HSE06 run on C (Fd-3m), Sb on C's site, charge 0, spin 1/2, about C3v symmetry, nucleus: C with 4 C at 1.54 Å, 4.65 Å from the atom with the most spin, mean of 3 alike (remark: the cell is far too small for this state) finished: ¹³C isotropic hyperfine parameter a_iso = 35.7 MHz, ¹³C anisotropic hyperfine parameter b (A∥ = a + 2b) = 0.20 MHz, Voronoi spin population of the atom = 0.006 electrons, Ns↑ − Ns↓ in the atom's PAW sphere = 0.004 electrons
PBEsol on HSE06 geometries run on 4H-SiC, complex formed by Mg on the Si site and O at an interstitial site, 4H polytype, charge -1, spin 1/2, on the quasi-cubic site of Si, about Cs symmetry, nucleus: C with 1 O at 1.35 Å, 2 Si at 1.81 Å and 1 Mg at 2.34 Å, with the most spin finished: ¹³C isotropic hyperfine parameter a_iso = 52.6 MHz, ¹³C anisotropic hyperfine parameter b (A∥ = a + 2b) = 56.4 MHz, Voronoi spin population of the atom = 0.562 electrons